First-principles data

[SevenNet-l3i5 (machine-learned potential)] Nb₂SbO₇F in #65, under biaxial strain of +3% in the (001) plane: strain energy per atom = 31.51 meV per atom, mean in-plane stress σ∥ (positive = tensile) = 12.26 GPa
[SevenNet-l3i5 (machine-learned potential)] Si₂CN₄ in #41, under uniaxial strain of +1% in the [010] direction, other dimensions fixed: strain energy per atom = 1.715 meV per atom, axial stress under uniaxial loading (tensile positive) = 4.106 GPa
[PBEsol+D3(BJ)-ATM] CaOF in #12, under biaxial strain of +1.2% in the (001) plane: strain energy per atom = 1.642 meV per atom, mean in-plane stress σ∥ (positive = tensile) = 1.709 GPa
[PET-OMat-S (machine-learned potential)] InAu₂PdCo in #156, uniaxial strain ε = -2% along [0001]: strain energy per atom = 3.166 meV per atom, axial stress under uniaxial loading (tensile positive) = -2.898 GPa
[PBE0-1/3] antiperovskite SnBa₃O, biaxially strained by +3.6% in the (110) plane, cell otherwise fixed: strain energy per atom = 26.09 meV per atom, mean in-plane stress σ∥ (positive = tensile) = 3.200 GPa
[PET-OMat-S (machine-learned potential)] GaIn₅P₆ in #156, under biaxial strain of -1% in the (0001) plane: strain energy per atom = 2.188 meV per atom, mean in-plane stress σ∥ (positive = tensile) = -1.373 GPa
[PET-MAD-S 1.6 (machine-learned potential)] NbW2Mo4 in C2/m, -1.6% uniaxial strain along [001]: strain energy per atom = 3.252 meV per atom, axial stress under uniaxial loading (tensile positive) = -4.146 GPa
[DFT (r2SCAN)] HgRb₂F₆ in #225, uniaxial strain ε = +0.8% along [001]: strain energy per atom = -0.029 meV per atom, axial stress under uniaxial loading (tensile positive) = -0.034 GPa
[DFT (PBEsol)] RbCs₃OI₂ in #71, under biaxial strain of +2% in the (001) plane: strain energy per atom = 2.575 meV per atom, mean in-plane stress σ∥ (positive = tensile) = 0.464 GPa
[EAM (force field)] PtPd₂W in #139, under biaxial strain of +1.5% in the (001) plane: strain energy per atom = 2.663 meV per atom, mean in-plane stress σ∥ (positive = tensile) = 1.679 GPa
[GAM] Hg2MgSTe2 in I-4m2, -1% biaxial strain in the (110) plane: strain energy per atom = 0.877 meV per atom, mean in-plane stress σ∥ (positive = tensile) = -0.367 GPa
[EAM (force field)] L12 Co₃Ta in #221, uniaxial strain ε = +1.5% along [111]: strain energy per atom = 2.530 meV per atom, axial stress under uniaxial loading (tensile positive) = 4.396 GPa
[PET-OMat-S (machine-learned potential)] Zr₃O in #167, uniaxial strain ε = +0.75% along [112̄0]: strain energy per atom = 0.386 meV per atom, axial stress under uniaxial loading (tensile positive) = 0.919 GPa
[PET-OMat-S+D3(BJ) (machine-learned potential)] Ga₂S₃ in #109, uniaxial strain ε = +2% along [001]: strain energy per atom = 1.338 meV per atom, axial stress under uniaxial loading (tensile positive) = 0.901 GPa
[DFT (r2SCAN)] V₂ZrC in #63, under biaxial strain of +2.4% in the (010) plane (remark: doubtful): strain energy per atom = 18.62 meV per atom
[DFT (PBEsol)] Ti5Al in Cmmm, -1.6% biaxial strain in the (001) plane: strain energy per atom = 4.015 meV per atom, mean in-plane stress σ∥ (positive = tensile) = -2.423 GPa
[DFT (r2SCAN)] γ-TeO₂, [010], [100] shear strain component = +6.75%: strain energy per atom = 6.438 meV per atom, shear stress = 1.925 GPa
[SevenNet-0 (machine-learned potential)] SnCd3STe3 in P3m1, +1.6% biaxial strain in the (11-20) plane, other dimensions held: strain energy per atom = 3.162 meV per atom, mean in-plane stress σ∥ (positive = tensile) = 0.922 GPa
[DFT (PBEsol)] wurtzite-stannite ZnCu₂GeSe₄, under biaxial strain of +1.6% in the (100) plane: strain energy per atom = 3.960 meV per atom, mean in-plane stress σ∥ (positive = tensile) = 1.907 GPa
[r2SCAN+D3(BJ)] C₁₄H₁₂Cl₆Si₂ in #2, under biaxial strain of +0.5% in the (001) plane: strain energy per atom = -0.013 meV per atom, mean in-plane stress σ∥ (positive = tensile) = 0.083 GPa
[r2SCAN+D3(BJ)] ZrMo3S8 in Imm2, -1% biaxial strain in the (010) plane: strain energy per atom = 3.202 meV per atom, mean in-plane stress σ∥ (positive = tensile) = -2.628 GPa
[PET-OMAD-S (machine-learned potential)] Zn₄S₂SeTe in #6, under biaxial strain of -1.6% in the (001) plane: strain energy per atom = 4.224 meV per atom, mean in-plane stress σ∥ (positive = tensile) = -1.921 GPa
[DFT (r2SCAN)] AuKPSe₃ in #12, under uniaxial strain of +2.4% in the [100] direction, other dimensions fixed: strain energy per atom = 1.120 meV per atom, axial stress under uniaxial loading (tensile positive) = 0.575 GPa
[PET-OMat-S (machine-learned potential)] Co3Ag4Cu in P2/m, +1.5% biaxial strain in the (001) plane: strain energy per atom = 3.687 meV per atom, mean in-plane stress σ∥ (positive = tensile) = 2.580 GPa